First-principles data

## HLa2LiO3 (space group Immm, orthorhombic), applied [100]–[010] shear of +1.5%
hybrid DFT (HSE06) results
mean distance to the nearest neighbour: 2.112 Å
shortest distance from H to its first shell of neighbours: 1.778 Å
longest distance from H to its first shell of neighbours: 1.778 Å

## CsO2Cl (space group Cmcm), +3% biaxial strain in the (100) plane, other dimensions held
hybrid DFT (HSE06) results
mean distance to the nearest neighbour: 1.971 Å
shortest distance from Cs to its first shell of neighbours: 3.227 Å
longest distance from Cs to its first shell of neighbours: 3.439 Å

## In4IrPt3Sr2 (space group P-4m2, tetragonal), at the lattice parameters of Sr2IrPt3Al4
DFT (r2SCAN) results
mean distance to the nearest neighbour: 2.658 Å
mean distance from the In site to its first shell of neighbours: 2.547 Å

## CoFeLa6Sn2 (space group I4mm, tetragonal), -3% axial strain along [100] at fixed cross-section
DFT-PBEsol results
mean distance to the nearest neighbour: 2.752 Å
shortest distance from Co to its first shell of neighbours: 2.572 Å
longest distance from Co to its first shell of neighbours: 2.606 Å

## F2FeO8Sb2V (space group P-1, triclinic), at the lattice parameters of FeVP2O8F2
DFT-PBEsol results
mean distance to the nearest neighbour: 1.836 Å
mean distance from the Sb site to its 4 nearest neighbours: 1.923 Å

## FeMn4Ni3 (space group Pmmm, orthorhombic), +2% axial strain along [010] at fixed cross-section
DFT-PBEsol results
mean distance to the nearest neighbour: 2.458 Å
shortest distance from Ni to its first shell of neighbours: 2.466 Å
longest distance from Ni to its first shell of neighbours: 2.909 Å

## Ag12AuCu (space group Cmmm, orthorhombic), +1% axial strain along [100] at fixed cross-section
DFT (r2SCAN) results
mean distance to the nearest neighbour: 2.865 Å
shortest distance from Au to its first shell of neighbours: 2.826 Å
longest distance from Au to its first shell of neighbours: 2.895 Å

## Cu2Yb (space group Fd-3m, cubic), at the lattice parameters of YbPt2
DFT (r2SCAN) results
mean distance to the nearest neighbour: 2.832 Å
mean distance from the Cu site to its 6 nearest neighbours: 2.678 Å

## δ-Al3Pd2, +2% axial strain along [1-100] at fixed cross-section
DFT (r2SCAN) results
mean distance to the nearest neighbour: 2.537 Å
shortest distance from Al to its first shell of neighbours: 2.527 Å
longest distance from Al to its first shell of neighbours: 3.092 Å

## Al5As3PSb (space group Imm2, orthorhombic), at the lattice parameters of Ga5PAs3Sb
DFT (r2SCAN) results
mean distance to the nearest neighbour: 2.458 Å
mean distance from the Al site to its 4 nearest neighbours: 2.477 Å

## SmZn2Ge2 (space group I4/mmm), on the lattice of SmAg2Ge2
DFT-PBEsol results
mean distance to the nearest neighbour: 2.703 Å
mean distance from the Zn site to its 4 nearest neighbours: 2.577 Å

## SiSn (space group P3m1), -2.25% biaxial strain in the (0001) plane, other dimensions held
DFT (r2SCAN) results
mean distance to the nearest neighbour: 2.559 Å
shortest distance from Si to its first shell of neighbours: 2.558 Å
longest distance from Si to its first shell of neighbours: 2.594 Å